1. c-BN, carbon-for-boron substitution (C<sub>B</sub>), charge 0, spin 1/2, about C3v symmetry, nucleus: N with 4 B at 1.55 to 1.57 Å, 2.95 Å from the atom with the most spin, mean of 3 alike: PBEsol on HSE06 geometries (remark: this charge is never the stable one) isotropic part of the nitrogen-14 hyperfine tensor 6.01 MHz, ¹⁴N dipolar HFCC A<sub>dip</sub> (A∥ = A<sub>iso</sub> + 2A_dip) 0.14 MHz, ¹⁴N nuclear quadrupole coupling constant 0.08 MHz, atomic spin population (Voronoi partitioning) 0.002 electrons
2. beta-Si<sub>3</sub>N<sub>4</sub> (space group P6<sub>3</sub>/m, no. 176), platinum-for-silicon substitution (Pt<sub>Si</sub>), charge -1, spin 1/2, about C1 symmetry, nucleus: N with 2 Si at 1.71 to 1.72 Å and 1 Pt at 2.04 Å, 2.04 Å from the atom with the most spin: r2SCAN on HSE06 geometries (remark: in a test radical the isotropic part was over 25% off the all-electron value) isotropic part of the nitrogen-14 hyperfine tensor 7.38 MHz, ¹⁴N dipolar HFCC A<sub>dip</sub> (A∥ = A<sub>iso</sub> + 2A_dip) 1.95 MHz
3. AlN (aluminum nitride), arsenic-for-nitrogen substitution (As<sub>N</sub>), charge +1, spin 1/2, about C3v symmetry, nucleus: N with 4 Al at 1.85 to 1.90 Å, 3.1 Å from the atom with the most spin, mean of 3 alike: PBEsol on HSE06 geometries isotropic part of the nitrogen-14 hyperfine tensor 6.41 MHz, ¹⁴N dipolar HFCC A<sub>dip</sub> (A∥ = A<sub>iso</sub> + 2A_dip) 3.66 MHz, ¹⁴N nuclear quadrupole coupling constant 0.25 MHz, atomic spin population (Voronoi partitioning) 0.072 electrons
4. GaN (gallium nitride), vacancy-boron pair (V<sub>Ga</sub>–B<sub>Ga</sub>), charge 0, spin 3/2, about C1 symmetry, nucleus: N with 3 Ga at 1.92 to 1.93 Å, 3.61 Å from the atom with the most spin: DD-PBE0 on HSE06 geometries isotropic part of the nitrogen-14 hyperfine tensor 11.0 MHz, ¹⁴N dipolar HFCC A<sub>dip</sub> (A∥ = A<sub>iso</sub> + 2A_dip) 11.8 MHz, ¹⁴N nuclear quadrupole coupling constant 3.63 MHz, atomic spin population (Voronoi partitioning) 0.772 electrons
5. sinoite (Si<sub>2</sub>N<sub>2</sub>O), copper-for-silicon substitution (Cu<sub>Si</sub>), charge 0, spin 3/2, about C1 symmetry, nucleus: N with 2 Si at 1.71 Å and 1 Cu at 1.88 Å, 1.88 Å from the atom with the most spin: r2SCAN on HSE06 geometries (remark: in a test radical the isotropic part was over 25% off the all-electron value) isotropic part of the nitrogen-14 hyperfine tensor 16.9 MHz, ¹⁴N dipolar HFCC A<sub>dip</sub> (A∥ = A<sub>iso</sub> + 2A_dip) 4.91 MHz
6. HfSiO4 (space group I41/amd), N on O's site next to a vacancy of O, charge +2, spin 1/2, about Cs symmetry, nucleus: N with 1 Si at 1.77 Å and 2 Hf at 2.20 to 2.26 Å, part of the defect and with the most spin: PBEsol on HSE06 geometries isotropic part of the nitrogen-14 hyperfine tensor 19.4 MHz, ¹⁴N dipolar HFCC A<sub>dip</sub> (A∥ = A<sub>iso</sub> + 2A_dip) 35.7 MHz, ¹⁴N nuclear quadrupole coupling constant 4.83 MHz, atomic spin population (Voronoi partitioning) 0.789 electrons
7. monoclinic HfO2 (space group P21/c), Mg on Hf's site next to N on O's site, charge +2, spin 1/2, on the O site with 3 Hf at a mean 2.08 Å, about C1 symmetry, nucleus: N with 2 O at 1.31 to 1.36 Å, 1 Mg at 2.03 Å and 1 Hf at 2.61 Å, part of the defect and with the most spin: HSE isotropic part of the nitrogen-14 hyperfine tensor 29.3 MHz, ¹⁴N dipolar HFCC A<sub>dip</sub> (A∥ = A<sub>iso</sub> + 2A_dip) 34.7 MHz, ¹⁴N nuclear quadrupole coupling constant 4.84 MHz, EFG asymmetry parameter η 0.27, atomic spin population (Voronoi partitioning) 0.563 electrons, integrated s spin density inside the atomic PAW sphere 0.017 electrons